Simulation summary

We ran LAK on r2SCAN geometries on an In atom (bonded to 4 O at 2.03 to 2.09 Å) in amorphous InGaZnO4 of low density (4.75 g/cm³) (defect-free, quenched sample 4) (remark: such values missed their lab check, which had only other elements; a learned potential made the glass) and found that its quadrupole coupling C_Q of ¹¹⁵In is 167 MHz.